CaAgSF in Pccm, no. 49, Na on the Ca site
functional: a hydrogen-like model (on r2SCAN's band mass)
remark: a hydrogen-like estimate
defect acceptor level above the valence band edge: 0.04 eV
ionization energy of the deepest defect level, measured from the nearer band edge: 0.04 eV

LiGaSi2N4 in I-4, no. 82, Al on the Si site
functional: r2SCAN, against HSE06's band edges
defect acceptor level above the valence band edge: 1.22 eV
ionization energy of the deepest defect level, measured from the nearer band edge: 1.22 eV

RbSr3AsI4 in P21/m, Te on I's site
functional: r2SCAN, against HSE06's band edges
defect acceptor level above the valence band edge: 0.73 eV
ionization energy of the deepest defect level, measured from the nearer band edge: 0.73 eV
defect luminescence band maximum: 1.29 eV
classical barrier for nonradiative carrier capture: 0.75 eV

CuZnBeGaS4 in P2221, P on S's site
functional: r2SCAN+rVV10, against HSE06's band edges
defect acceptor level above the valence band edge: 1.18 eV
ionization energy of the deepest defect level, measured from the nearer band edge: 1.18 eV
classical barrier for nonradiative carrier capture: 4.30 eV

LaCu3S3 in Pnma, no. 62, Cu monovacancy
functional: a hydrogen-like model (on r2SCAN's band mass)
remark: a hydrogen-like estimate
defect acceptor level above the valence band edge: 0.01 eV
ionization energy of the deepest defect level, measured from the nearer band edge: 0.01 eV

K3Ca12Bi4Se3I3Br6 in Pm-3n, no. 223, Na on the Ca site
functional: r2SCAN, against HSE06's band edges
defect acceptor level above the valence band edge: 0.37 eV
ionization energy of the deepest defect level, measured from the nearer band edge: 0.37 eV
peak position of the acceptor luminescence band: 1.44 eV
classical barrier for nonradiative carrier capture: 1.16 eV

BaSr3Te2Se2 in R-3m, no. 166, Rb on the Sr site
functional: r2SCAN, against HSE06's band edges
defect acceptor level above the valence band edge: 0.30 eV
ionization energy of the deepest defect level, measured from the nearer band edge: 0.30 eV
defect luminescence band maximum: 1.91 eV
classical barrier for nonradiative carrier capture: 2.84 eV

Pb3CdI8 in P63mc, no. 186, Tl on the Pb site
functional: r2SCAN+rVV10, against HSE06's band edges
defect acceptor level above the valence band edge: 1.04 eV
ionization energy of the deepest defect level, measured from the nearer band edge: 1.04 eV
peak position of the acceptor luminescence band: 1.53 eV
classical barrier for nonradiative carrier capture: 1.11 eV

GeSi11C12 in P31m, no. 157, B on the C site
functional: r2SCAN+rVV10, against HSE06's band edges
defect acceptor level above the valence band edge: 0.61 eV
ionization energy of the deepest defect level, measured from the nearer band edge: 0.61 eV

6H-boron nitride in P63mc, no. 186, C on the N site
functional: r2SCAN+rVV10, against HSE06's band edges
defect acceptor level above the valence band edge: 1.27 eV
depth of the deepest carbon defect level: 1.27 eV

Hg2WMoO8 in Pc, no. 7, Na on the Hg site
functional: r2SCAN, against HSE06's band edges
defect acceptor level above the valence band edge: 0.66 eV
ionization energy of the deepest defect level, measured from the nearer band edge: 0.66 eV

Mg15SnTe16 in I-43m, no. 217, interstitial H
functional: r2SCAN, against HSE06's band edges
defect acceptor level above the valence band edge: 0.86 eV
ionization energy of the deepest defect level, measured from the nearer band edge: 0.86 eV
formation energy of interstitial H⁺ with the Fermi level at the valence band maximum: 1.13 eV

rutile germanium oxide, Mn on the Ge site
functional: r2SCAN, against HSE06's band edges
defect acceptor level above the valence band edge: 3.20 eV
depth of the deepest manganese defect level: 0.54 eV

CdZn2Be2S5 in C2, no. 5, P on the S site
functional: r2SCAN+rVV10, against HSE06's band edges
defect acceptor level above the valence band edge: 1.32 eV
ionization energy of the deepest defect level, measured from the nearer band edge: 1.32 eV
peak position of the acceptor luminescence band: 2.27 eV
classical barrier for nonradiative carrier capture: 3.51 eV

Cu2ScGaO4 in P2/m, no. 10, N on the O site
functional: r2SCAN, against HSE06's band edges
defect acceptor level above the valence band edge: 0.66 eV
ionization energy of the deepest defect level, measured from the nearer band edge: 0.66 eV
peak position of the acceptor luminescence band: 1.76 eV
classical barrier for nonradiative carrier capture: 1.57 eV

Ga4Sb2O9 in Pbam, no. 55, N on the O site
functional: r2SCAN, against HSE06's band edges
defect acceptor level above the valence band edge: 1.40 eV
depth of the deepest nitrogen defect level: 1.40 eV